Computed values

| crystal | space group | case | method | result |
|---|---|---|---|---|
| AlB2-type HfB2 | - | -2.4% uniaxial strain along [0001], other dimensions held | DFT (PBEsol) | average distance from each atom to its closest neighbor 2.026 Å; smallest first-neighbour distance of boron 1.805 Å; longest B bond length in the first coordination shell 1.805 Å |
| Al1 As2 In2 P1 | I-4m2 | - | DFT (PBE) | volume 26.3 A^3/atom |